Simulation summary

With LAK on r²SCAN geometries, we obtain for an O atom (bonded to 2 In and 2 Zn; to 3 In and 1 Zn without the defect; 3.66 Å from the defect) at an O vacancy (charge 0; the missing O was bonded to 4 In; nearest metals In at 1.9 Å, In at 2.0 Å, In at 2.6 Å, In at 2.6 Å and In at 3.6 Å) in amorphous In-Ga-Zn-O (In:Ga:Zn = 3:1:1) (remark: such values missed their lab check; a learned potential made the glass) a quadrupole coupling C_Q of ¹⁷O of -2.21 MHz. Calculations on an O atom (bonded to 2 In and 1 Zn; 2.78 Å from the defect) at interstitial H (charge -1; as H on metal; nearest metals Ga at 1.6 Å, Zn at 1.7 Å, In at 2.9 Å, Zn at 3.0 Å and Zn at 3.5 Å) in InGaZnO₄ in the amorphous state with LAK on r²SCAN geometries (remark: such values missed their lab check; a learned potential made the glass; usually not the lowest form at this charge; includes a lasting rearrangement of the glass) yield a quadrupole coupling C_Q of ¹⁷O of 5.10 MHz. Calculations on an O atom (bonded to 2 In and 2 Ga at 1.86 to 2.34 Å) in amorphous In-Ga-Zn-O (In:Ga:Zn = 3:1:2) (defect-free, melt-quenched sample 5) with r2SCAN (remark: such values missed their lab check; a learned potential made the glass) yield a quadrupole coupling C_Q of ¹⁷O of 3.45 MHz and a field-gradient asymmetry η of 0.54. With LAK on r²SCAN geometries, we obtain for an O atom (bonded to 4 In; 2.86 Å from the defect) at interstitial H (charge -1; as a hydroxyl; nearest metals In at 2.4 Å, In at 2.5 Å, In at 2.6 Å, In at 2.9 Å and In at 3.1 Å) in amorphous In-Ga-Zn-O (In:Ga:Zn = 10:1:1) (remark: such values missed their lab check; a learned potential made the glass; it may ionize in a larger cell; metals trap two of the electrons, and in HSE06 such forms are almost never as stable as charge +1) a quadrupole coupling C_Q of ¹⁷O of 1.90 MHz. Calculations on an O atom (bonded to 2 In and 1 Ga; 3.94 Å from the defect) at interstitial H (charge +1; as a hydroxyl; nearest metals Zn at 2.3 Å, In at 2.5 Å, Zn at 2.6 Å, In at 2.6 Å and In at 2.8 Å) in amorphous In-Ga-Zn oxide (In:Ga:Zn = 2:2:1) with r2SCAN (remark: such values missed their lab check; a learned potential made the glass) yield a quadrupole coupling C_Q of ¹⁷O of 4.82 MHz and a field-gradient asymmetry η of 0.39. Calculations on an O atom (bonded to 1 In and 3 Zn at 1.97 to 2.12 Å) in amorphous In-Ga-Zn-O (In:Ga:Zn = 1:3:2) (defect-free, melt-quenched sample 1) with r²SCAN with semicore states (remark: such values missed their lab check; a learned potential made the glass) yield a quadrupole coupling C_Q of ¹⁷O of 1.44 MHz. Calculations on an O atom (of a hydroxyl; neighbours Zn at 1.99 Å (which has 4 O), Zn at 2.19 Å (5 O), In at 2.28 Å (6 O); H at 0.969 Å; 0.97 Å from the defect) at interstitial H (charge -1; as a hydroxyl; nearest metals Zn at 2.4 Å, Zn at 2.5 Å, In at 2.7 Å, Zn at 2.8 Å and Zn at 3.3 Å) in amorphous In-Ga-Zn-O (In:Ga:Zn = 1:1:2) with r2SCAN (remark: such values missed their lab check; a learned potential made the glass; metals trap two of the electrons, and in HSE06 such forms are almost never as stable as charge +1; includes a lasting rearrangement of the glass) yield a quadrupole coupling C_Q of ¹⁷O of -6.42 MHz and a field-gradient asymmetry η of 0.70. Calculations on an O atom (bonded to 1 In and 2 Ga; 2.25 Å from the defect) at interstitial H (charge -1; as H on metal; nearest metals Ga at 1.7 Å, Ga at 2.2 Å, In at 2.3 Å, In at 2.9 Å and Ga at 3.1 Å) in amorphous In-Ga oxide (In:Ga = 1:1) with LAK on r²SCAN geometries (remark: such values missed their lab check; a learned potential made the glass; usually not the lowest form at this charge; includes a lasting rearrangement of the glass) yield a quadrupole coupling C_Q of ¹⁷O of 5.54 MHz. With LAK on r²SCAN geometries, we obtain for an O atom (bonded to 3 In and 1 Zn at 2.01 to 2.27 Å) in amorphous In-Ga-Zn-O (In:Ga:Zn = 4:1:1) (defect-free, melt-quenched sample 3) (remark: such values missed their lab check; a learned potential made the glass) a quadrupole coupling C_Q of ¹⁷O of 2.52 MHz. Calculations on an O atom (bonded to 1 In and 2 Ga; 2.67 Å from the defect) at an O vacancy (charge 0; the missing O was bonded to 4 Ga; nearest metals Ga at 1.3 Å, Ga at 1.6 Å, Ga at 2.3 Å, Ga at 2.3 Å and Ga at 3.4 Å) in a-In-Ga-O (cation ratio In:Ga = 1:5) with r2SCAN (remark: such values missed their lab check; a learned potential made the glass) yield a quadrupole coupling C_Q of ¹⁷O of 4.45 MHz and a field-gradient asymmetry η of 0.87. Calculations on an O atom (bonded to 1 In and 3 Zn; 3.27 Å from the defect) at interstitial H (charge -1; as a hydroxyl; nearest metals Zn at 2.4 Å, Zn at 2.6 Å, Zn at 2.6 Å, Ga at 2.7 Å and In at 2.7 Å) in amorphous In-Ga-Zn-O (In:Ga:Zn = 1:1:4) with LAK on r²SCAN geometries (remark: such values missed their lab check; a learned potential made the glass; the structure isn't a minimum in HSE06; it may ionize in a larger cell; metals trap two of the electrons, and in HSE06 such forms are almost never as stable as charge +1) yield a quadrupole coupling C_Q of ¹⁷O of 2.94 MHz. With r2SCAN, we obtain for an O atom (bonded to 1 In and 2 Ga; 3.13 Å from the defect) at an O vacancy (charge 0; the missing O was bonded to 1 In and 2 Ga; nearest metals Ga at 1.6 Å, Ga at 1.7 Å, In at 2.2 Å, In at 3.3 Å and Ga at 3.5 Å) in a-In-Ga-O (cation ratio In:Ga = 1:2) (remark: such values missed their lab check; a learned potential made the glass) a quadrupole coupling C_Q of ¹⁷O of 4.63 MHz and a field-gradient asymmetry η of 0.69. With LAK on r²SCAN geometries, we obtain for an O atom (bonded to 3 In at 2.08 to 2.30 Å) in In₂O₃ in the amorphous state (defect-free, melt-quenched sample 3) (remark: such values missed their lab check; a learned potential made the glass; the sign means little, as η is near 1) a quadrupole coupling C_Q of ¹⁷O of 5.41 MHz. Calculations on an O atom (bonded to 4 Zn at 1.92 to 2.12 Å) (the higher in coupling of 2 such) in a-In-Zn-O (cation ratio In:Zn = 1:5) (defect-free, melt-quenched sample 1) with r2SCAN (remark: such values missed their lab check; a learned potential made the glass) yield a quadrupole coupling C_Q of ¹⁷O of 3.04 MHz and a field-gradient asymmetry η of 0.46. With r2SCAN, we obtain for an O atom (bonded to 3 In at 2.04 to 2.12 Å) in amorphous In-Ga-Zn-O (In:Ga:Zn = 4:2:3) (defect-free, melt-quenched sample 2) (remark: such values missed their lab check; a learned potential made the glass) a quadrupole coupling C_Q of ¹⁷O of 6.24 MHz and a field-gradient asymmetry η of 0.27. With LAK on r²SCAN geometries, we obtain for an O atom (bonded to 1 In and 2 Ga at 1.83 to 2.14 Å) (the 2nd highest in coupling of 3 such) in amorphous In-Ga-Zn-O (In:Ga:Zn = 1:4:1) (defect-free, melt-quenched sample 2) (remark: such values missed their lab check; a learned potential made the glass) a quadrupole coupling C_Q of ¹⁷O of 5.89 MHz.